Simulation summary

transition-state theory on r²SCAN+rVV10 predicts that the reaction N-SiH(NMe2)2* + N2H4 → N-SiH(NMe2)(NHNH2)* + HNMe2 (co-reactant's ligand exchange; following N-H* + SiH(NMe2)3 → N-SiH(NMe2)2* + HNMe2; the grafted Si is bonded to one NH of the surface) on β-Si$_3$N$_4$(0001) with mixed NH$_2$ (6.0 per nm²) and NH (6.0 per nm²) termination (1.50 nm² cell) (remark: this method missed its lab check on barriers; a higher saddle may lie on the way) has a log10(rate/s⁻¹) per free site from the gas at 1 Torr, 100 °C of -12.4, a log10(rate/s⁻¹) per free site from the gas at 1 Torr, 200 °C of -9.5, a log10(rate/s⁻¹) per free site from the gas at 1 Torr, 300 °C of -7.6, a log10(rate/s⁻¹) per free site from the gas at 1 Torr, 400 °C of -6.2, a log10 k$_{ads}$→TS (k in s⁻¹) at 100 °C of -7.6 and a log10 k$_{ads}$→TS (k in s⁻¹) at 200 °C of -3.5.
transition-state theory on rev-vdW-DF2//r²SCAN+rVV10 gives the reaction GeH4(g) + Cl* → H* + GeH3Cl(g) (exchange with a surface group; the two bonds swap partners) at a surface Si atom on chlorine-covered silicon (001)-2×1 surface with its in-plane lattice parameter changed by −3.0% (2.22 nm² cell) (remark: not checked against measurements) a log10(rate/s⁻¹) per free site from the gas at 1 Torr, 400 °C of -8.7, a log10(rate/s⁻¹) per free site from the gas at 1 Torr, 600 °C of -6.0, a log10(rate/s⁻¹) per free site from the gas at 1 Torr, 800 °C of -4.2 and a log10(rate/s⁻¹) per free site from the gas at 1 Torr, 1000 °C of -3.0.
transition-state theory on r²SCAN+rVV10 gives the reaction NH2(g) + H* → NH3(g) (abstraction by a radical) at a surface Si atom on 4H-SiC(0001) surface covered with H atoms (0.98 nm² cell) (remark: this method missed its lab check on barriers) a log10(r/s⁻¹) per free site from the gas at 1 Torr and 1100 °C of 4.3, a log10(r/s⁻¹) per free site from the gas at 1 Torr and 1350 °C of 4.4 and a log10(r/s⁻¹) per free site from the gas at 1 Torr and 1600 °C of 4.5.
transition-state theory on ωB97M-V//r²SCAN+rVV10 with a CCSD(T) cluster correction gives the reaction Ge2H6(g) + H* → GeH3* + GeH4(g) (exchange with a surface group; the molecule's Ge atom gives one of its own H atoms to the leaving group, and takes the surface's) at a surface Ge atom next to Si on H-covered Si(001)-2×1 (2.36 nm² cell) (remark: not checked against measurements) a log10(rate/s⁻¹) per free site from the gas at 1 Torr, 400 °C of -7.1, a log10(rate/s⁻¹) per free site from the gas at 1 Torr, 600 °C of -4.7, a log10(rate/s⁻¹) per free site from the gas at 1 Torr, 800 °C of -3.1, a log10(rate/s⁻¹) per free site from the gas at 1 Torr, 1000 °C of -2.0, a log10 k$_{ads}$→TS (k in s⁻¹) at 400 °C of 0.5 and a log10 k$_{ads}$→TS (k in s⁻¹) at 600 °C of 3.6.
transition-state theory on HSE06-D3(BJ)//r²SCAN+rVV10 with a ωB97M-V cluster correction gives the reaction Ge2H6(g) → GeH3* + GeH3* (dissociative adsorption) at the two atoms of one dimer (bare Ge and bare Ge) on otherwise H-covered Ge(001)-2×1 (2.56 nm² cell) (remark: r2SCAN+rVV10 missed its lab check on barriers) a log10(rate/s⁻¹) per free site from the gas at 1 Torr, 300 °C of -2.8, a log10(rate/s⁻¹) per free site from the gas at 1 Torr, 400 °C of -2.2, a log10(rate/s⁻¹) per free site from the gas at 1 Torr, 500 °C of -1.6, a log10 k$_{ads}$→TS (k in s⁻¹) at 300 °C of 2.8, a log10 k$_{ads}$→TS (k in s⁻¹) at 400 °C of 4.3 and a log10 k$_{ads}$→TS (k in s⁻¹) at 500 °C of 5.3.
transition-state theory on RPBE//r²SCAN+rVV10 predicts that the reaction O-SiH3* + H2O2 → O-SiH2(OOH)* + H2 (co-reactant's ligand exchange; following O-H* + SiH3(NiPr2) → O-SiH3* + HNiPr2; the grafted Si is bonded to one O of the surface) on α-cristobalite SiO$_2$(101) terminated by 4.9 non-geminal single silanol groups per nm² (1.63 nm² cell) (remark: r2SCAN+rVV10 missed its lab check on barriers; a lower path may exist) has a log10(rate/s⁻¹) per free site from the gas at 1 Torr, 100 °C of -14.6, a log10(rate/s⁻¹) per free site from the gas at 1 Torr, 200 °C of -11.6, a log10(rate/s⁻¹) per free site from the gas at 1 Torr, 300 °C of -9.7, a log10(rate/s⁻¹) per free site from the gas at 1 Torr, 400 °C of -8.3, a log10 k$_{ads}$→TS (k in s⁻¹) at 100 °C of -6.8 and a log10 k$_{ads}$→TS (k in s⁻¹) at 200 °C of -3.1.
transition-state theory on rev-vdW-DF2//r²SCAN+rVV10 predicts that the etch step *Ni + *OH + HCl(g) → *Ni-Cl + H2O(g) (HCl turning OH into H2O; once the site has reacted with 1 HCl) on clean NiO(100) slab (1.38 nm² cell) (remark: not checked against measurements; a barrierless path may exist; no Hubbard U) has a log10(rate/s⁻¹) per free site, from the gas at 1 Torr and 25 °C of 3.9, a log10(rate/s⁻¹) per free site, from the gas at 1 Torr and 250 °C of 3.4, a log10(rate/s⁻¹) per free site, from the gas at 1 Torr and 600 °C of 3.3, a log10 k$_{ads}$→TS (s⁻¹) at 25 °C, adsorbed state as reactant of 6.5, a log10 k$_{ads}$→TS (s⁻¹) at 250 °C, adsorbed state as reactant of 9.2 and a log10 k$_{ads}$→TS (s⁻¹) at 600 °C, adsorbed state as reactant of 10.6.
transition-state theory on HSE06-D3(BJ)//r²SCAN+rVV10 gives the etch step *HfBr + HBr(g) → *HfBr-Br + H (on 1 O) (HBr splitting its H-Br bond; once the site has reacted with 1 HBr) on clean amorphous HfO$_2$ surface (1.19 nm² cell) (remark: not checked against measurements; a barrierless path may exist; a lower path may exist; one patch of a glass that a learned potential made) a log10(rate/s⁻¹) per free site, from the gas at 1 Torr and 250 °C of 1.3, a log10(rate/s⁻¹) per free site, from the gas at 1 Torr and 600 °C of 1.4, a log10 k$_{ads}$→TS (s⁻¹) at 25 °C, adsorbed state as reactant of -1.0, a log10 k$_{ads}$→TS (s⁻¹) at 250 °C, adsorbed state as reactant of 4.4 and a log10 k$_{ads}$→TS (s⁻¹) at 600 °C, adsorbed state as reactant of 7.3.